adsorbed CH3F on Al-terminated θ-CuAl2(001) by detailed balance with unit sticking on r2SCAN+rVV10//rev-vdW-DF2 (remark: the same calculation in rev-vdW-DF2 missed its lab check on binding energies) => log10 of the desorption rate constant in s⁻¹ (200 °C) 11.7, log10 of the desorption rate constant in s⁻¹ (300 °C) 12.1, log10 of the desorption rate constant in s⁻¹ (400 °C) 12.3
MoO2 on the Mo/Si-terminated (110) surface of tetragonal MoSi2 by detailed balance with unit sticking on RPBE//rev-vdW-DF2 (remark: the same calculation in rev-vdW-DF2 missed its lab check on binding energies) => log10 of the desorption rate constant in s⁻¹ (200 °C) -26.0, log10 of the desorption rate constant in s⁻¹ (300 °C) -18.4, log10 of the desorption rate constant in s⁻¹ (400 °C) -13.0
NiCl2 adsorbed on the Si-terminated NiSi2(111) surface by detailed balance with unit sticking on RPBE//rev-vdW-DF2 (remark: the same calculation in rev-vdW-DF2 missed its lab check on binding energies) => log10 of the desorption rate constant in s⁻¹ (200 °C) -5.7, log10 of the desorption rate constant in s⁻¹ (300 °C) -1.9, log10 of the desorption rate constant in s⁻¹ (400 °C) 0.8
Mo(C6H6)2 on Mo(110) by detailed balance with unit sticking on optB88-vdW//rev-vdW-DF2 (remark: the same calculation in rev-vdW-DF2 missed its lab check on binding energies) => log10 of the desorption rate constant in s⁻¹ (200 °C) -4.1, log10 of the desorption rate constant in s⁻¹ (300 °C) -0.6, log10 of the desorption rate constant in s⁻¹ (400 °C) 1.8
AlHF2 adsorbed on Al-terminated RuAl(100) by detailed balance with unit sticking on r2SCAN+rVV10//rev-vdW-DF2 (remark: the same calculation in rev-vdW-DF2 missed its lab check on binding energies) => log10 of the desorption rate constant in s⁻¹ (200 °C) -10.8, log10 of the desorption rate constant in s⁻¹ (300 °C) -5.9, log10 of the desorption rate constant in s⁻¹ (400 °C) -2.4
AlF adsorbed on Al-terminated Al3Ta(110) by detailed balance with unit sticking on r2SCAN+rVV10//rev-vdW-DF2 (remark: the same calculation in rev-vdW-DF2 missed its lab check on binding energies) => log10 of the desorption rate constant in s⁻¹ (200 °C) -1.7, log10 of the desorption rate constant in s⁻¹ (300 °C) 1.2, log10 of the desorption rate constant in s⁻¹ (400 °C) 3.2
TaI5 adsorbed on the Si-terminated TaSi2(10-12) surface by detailed balance with unit sticking on r2SCAN+rVV10//rev-vdW-DF2 (remark: the same calculation in rev-vdW-DF2 missed its lab check on binding energies; some starts fell apart, so it may be short-lived) => log10 of the desorption rate constant in s⁻¹ (200 °C) -11.8, log10 of the desorption rate constant in s⁻¹ (300 °C) -6.7, log10 of the desorption rate constant in s⁻¹ (400 °C) -3.1
SiCl4 on Rh(211) by detailed balance with unit sticking on r2SCAN+rVV10//rev-vdW-DF2 (remark: the same calculation in rev-vdW-DF2 missed its lab check on binding energies; the slab's lower magnetic state isn't used) => log10 of the desorption rate constant in s⁻¹ (200 °C) 4.9, log10 of the desorption rate constant in s⁻¹ (300 °C) 6.8, log10 of the desorption rate constant in s⁻¹ (400 °C) 8.0
CH3CH2CH2CH3 adsorbed on the Al/Sc termination of Al3Sc(111) by detailed balance with unit sticking on rev-vdW-DF2 (remark: this method missed its lab check on binding energies) => log10 of the desorption rate constant in s⁻¹ (200 °C) 11.5, log10 of the desorption rate constant in s⁻¹ (300 °C) 12.2, log10 of the desorption rate constant in s⁻¹ (400 °C) 12.6
SiF4 on Ir(111) by detailed balance with unit sticking on r2SCAN+rVV10//rev-vdW-DF2 (remark: the same calculation in rev-vdW-DF2 missed its lab check on binding energies) => log10 of the desorption rate constant in s⁻¹ (200 °C) 11.7, log10 of the desorption rate constant in s⁻¹ (300 °C) 12.2, log10 of the desorption rate constant in s⁻¹ (400 °C) 12.4
SiBr2I2 adsorbed on Si-terminated C49-TiSi2(021) (axes a < c < b) by detailed balance with unit sticking on optB88-vdW//rev-vdW-DF2 (remark: the same calculation in rev-vdW-DF2 missed its lab check on binding energies; some starts fell apart, so it may be short-lived) => log10 of the desorption rate constant in s⁻¹ (200 °C) 10.9, log10 of the desorption rate constant in s⁻¹ (300 °C) 12.0, log10 of the desorption rate constant in s⁻¹ (400 °C) 12.7
H2 on W(110) by detailed balance with unit sticking on RPBE//rev-vdW-DF2 (remark: the same calculation in rev-vdW-DF2 missed its lab check on binding energies) => log10 of the desorption rate constant in s⁻¹ (200 °C) 12.3, log10 of the desorption rate constant in s⁻¹ (300 °C) 12.6, log10 of the desorption rate constant in s⁻¹ (400 °C) 12.8
CH2CHCCH adsorbed on Mo/N-terminated β-Mo2N(001) by detailed balance with unit sticking on optB88-vdW//rev-vdW-DF2 (remark: the same calculation in rev-vdW-DF2 missed its lab check on binding energies; the program warned about an electronic state) => log10 of the desorption rate constant in s⁻¹ (200 °C) -18.0, log10 of the desorption rate constant in s⁻¹ (300 °C) -11.6, log10 of the desorption rate constant in s⁻¹ (400 °C) -7.0
Al/Co-terminated CoAl(110) slab with adsorbed Al(iPr-amd)I2, iPr-amd: N,N'-diisopropylacetamidinate by detailed balance with unit sticking on RPBE//rev-vdW-DF2 (remark: the same calculation in rev-vdW-DF2 missed its lab check on binding energies; an adsorbate has partly split) => log10 of the desorption rate constant in s⁻¹ (200 °C) 4.1, log10 of the desorption rate constant in s⁻¹ (300 °C) 6.7, log10 of the desorption rate constant in s⁻¹ (400 °C) 8.5
cyclopentadiene adsorbed on N/Ti-terminated TiN(100) by detailed balance with unit sticking on rev-vdW-DF2 (remark: this method missed its lab check on binding energies) => log10 of the desorption rate constant in s⁻¹ (200 °C) 9.7, log10 of the desorption rate constant in s⁻¹ (300 °C) 10.8, log10 of the desorption rate constant in s⁻¹ (400 °C) 11.5
cyclo[C(CHCH3)CHCHCHCH] adsorbate on IrSi(011) with Si termination (axes b < a < c) by detailed balance with unit sticking on r2SCAN+rVV10//rev-vdW-DF2 (remark: the same calculation in rev-vdW-DF2 missed its lab check on binding energies) => log10 of the desorption rate constant in s⁻¹ (200 °C) -8.4, log10 of the desorption rate constant in s⁻¹ (300 °C) -3.6, log10 of the desorption rate constant in s⁻¹ (400 °C) -0.3
Al(C2H5)2Cl adsorbed on the Al/Ni termination of NiAl(110) by detailed balance with unit sticking on rev-vdW-DF2 (remark: this method missed its lab check on binding energies) => log10 of the desorption rate constant in s⁻¹ (200 °C) 3.9, log10 of the desorption rate constant in s⁻¹ (300 °C) 6.3, log10 of the desorption rate constant in s⁻¹ (400 °C) 7.9
CHCOH on Ru(10-15) by detailed balance with unit sticking on r2SCAN+rVV10//rev-vdW-DF2 (remark: the same calculation in rev-vdW-DF2 missed its lab check on binding energies) => log10 of the desorption rate constant in s⁻¹ (200 °C) -26.3, log10 of the desorption rate constant in s⁻¹ (300 °C) -18.6, log10 of the desorption rate constant in s⁻¹ (400 °C) -13.2
atomic Cl adsorbed on Ru/Si-terminated CsCl-type RuSi(110) by detailed balance with unit sticking on r2SCAN+rVV10//rev-vdW-DF2 (remark: the same calculation in rev-vdW-DF2 missed its lab check on binding energies) => log10 of the desorption rate constant in s⁻¹ (200 °C) -18.4, log10 of the desorption rate constant in s⁻¹ (300 °C) -12.8, log10 of the desorption rate constant in s⁻¹ (400 °C) -8.8
NiI2 on Ni(111) by detailed balance with unit sticking on rev-vdW-DF2 (remark: this method missed its lab check on binding energies) => log10 of the desorption rate constant in s⁻¹ (200 °C) -26.2, log10 of the desorption rate constant in s⁻¹ (300 °C) -18.7, log10 of the desorption rate constant in s⁻¹ (400 °C) -13.4
SiH2I2 on a NiSi(010) surface terminated by both Ni and Si atoms (indexed with b < a < c) by detailed balance with unit sticking on rev-vdW-DF2 (remark: this method missed its lab check on binding energies; some starts fell apart, so it may be short-lived) => log10 of the desorption rate constant in s⁻¹ (200 °C) 3.7, log10 of the desorption rate constant in s⁻¹ (300 °C) 6.0, log10 of the desorption rate constant in s⁻¹ (400 °C) 7.6
Al(N(CH3)2)I2 adsorbed on Al-terminated Al3Ti(110) by detailed balance with unit sticking on optB88-vdW//rev-vdW-DF2 (remark: the same calculation in rev-vdW-DF2 missed its lab check on binding energies) => log10 of the desorption rate constant in s⁻¹ (200 °C) -9.3, log10 of the desorption rate constant in s⁻¹ (300 °C) -4.4, log10 of the desorption rate constant in s⁻¹ (400 °C) -1.1
CH3NCH2 adsorbed on the Si-terminated Mo3Si(110) surface by detailed balance with unit sticking on optB88-vdW//rev-vdW-DF2 (remark: the same calculation in rev-vdW-DF2 missed its lab check on binding energies) => log10 of the desorption rate constant in s⁻¹ (200 °C) 1.2, log10 of the desorption rate constant in s⁻¹ (300 °C) 4.2, log10 of the desorption rate constant in s⁻¹ (400 °C) 6.2
CH3NCH2 adsorbed on the Si/Ti termination of Ti5Si3(0001) by detailed balance with unit sticking on rev-vdW-DF2 (remark: this method missed its lab check on binding energies; the program warned about an electronic state) => log10 of the desorption rate constant in s⁻¹ (200 °C) -12.1, log10 of the desorption rate constant in s⁻¹ (300 °C) -6.9, log10 of the desorption rate constant in s⁻¹ (400 °C) -3.2